First-principles data

According to r2SCAN+rVV10, the ligand transfer F* + AlCl(CH3)2 → CH3* + AlFCl(CH3), which hands CH3 to a top Hf atom (originally bonded to 6 F; already with 2 CH3 in place of as many F) on HfF4(100) surface (1.52 nm^2 surface supercell) has a r(C-Hf) at the TS, bond formed of 2.28 angstrom, a r(Al-F) at the TS, bond formed of 1.96 angstrom, a r(Al-C) at the TS, bond broken of 2.39 angstrom, a F-Hf distance at the transition state, a bond that the reaction breaks, shorter of two of 2.02 angstrom, a F-Hf distance at the transition state, a bond that the reaction breaks, longer of two of 3.22 angstrom and a lower bound on the magnitude of the transition-state imaginary frequency of 96 cm-1.